the reaction Mo((CH3)3CN)* → Mo(CH3C(CH2)(CH3)N)* + H* on Mo(110) by rev-vdW-DF2 (remark: this method missed its lab check; a bond is so stretched that an adsorbate may be little more than its pieces; a ligand is bound by another atom than usual; the barrier may be too low, as DFT didn't follow the whole path) -> E_TS − E_IS, with the adsorbed reactant as initial state 0.76 eV
reaction Ru(CH2CHCHCH2)(PhEt)* → Ru(CH2CHCHCH2)* + PhEt* on Ru(0001) precovered with 10.1 H per nm², 1.59 nm² cell, PhEt: ethylbenzene by r²SCAN+rVV10//rev-vdW-DF2 (remark: the same calculation in rev-vdW-DF2 missed its lab check on clean surfaces' barriers; the barrier may be far too high, as the path may not begin at the reactant's lowest pose; the search may have missed a lower arrangement of the layer) -> E_TS − E_IS, with the adsorbed reactant as initial state 0.51 eV, E_TS relative to the gas-phase reactant -2.78 eV